DFT results

We ran r2SCAN+rVV10 on CuMnInSe3 [Cm] (at T = 300 K) and found that its phonon frequency below which 50% of the heat is carried is 28 cm^-1 and its phonon frequency below which 90% of the heat is carried is 64 cm^-1.
When MnSbO4 [Cmmm] (at T = 600 K) is calculated with r2SCAN+U, the phonon frequency below which 50% of the heat is carried is 116 cm^-1 and the phonon frequency below which 90% of the heat is carried is 299 cm^-1.
When MnSO3 [R-3] (at T = 600 K) is calculated with r2SCAN+U, the phonon frequency below which 50% of the heat is carried is 53 cm^-1 and the phonon frequency below which 90% of the heat is carried is 153 cm^-1.
When Ta2Sb2S7 [Imm2] (at T = 600 K) is calculated with r2SCAN+rVV10, the phonon frequency below which 50% of the heat is carried is 35 cm^-1 and the phonon frequency below which 90% of the heat is carried is 104 cm^-1.
We ran r2SCAN on Ga2TaSbO8 [Cmmm] (at T = 600 K) and found that its phonon frequency below which 50% of the heat is carried is 95 cm^-1 and its phonon frequency below which 90% of the heat is carried is 284 cm^-1.
When TiGe2O6 [C2/c] (at T = 300 K) is calculated with r2SCAN, the phonon frequency below which 50% of the heat is carried is 77 cm^-1 and the phonon frequency below which 90% of the heat is carried is 262 cm^-1.
When BiNiIrO6 [P42nm] (at 300 K) is calculated with r2SCAN+U, the phonon frequency below which 50% of the heat is carried is 62 cm^-1 and the phonon frequency below which 90% of the heat is carried is 132 cm^-1.
When Sr3BiP [Pnma] (at 300 K) is calculated with r2SCAN+rVV10, the phonon frequency below which 50% of the heat is carried is 34 cm^-1 and the phonon frequency below which 90% of the heat is carried is 149 cm^-1.